Within DFT (PBEsol), YVO4 [I41/amd] is found to have an a of 7.108 Å, a c lattice constant of 6.246 Å, a theoretical density of 4.290 g/cc, a mean nearest-neighbour distance of 1.806 Å and an average nearest-neighbor distance around V (CN = 4) of 1.710 Å. In the lab, it shows a = 7.123, c = 6.292 Å (zircon type) and a density of 4.22 g/cm³ (298 K).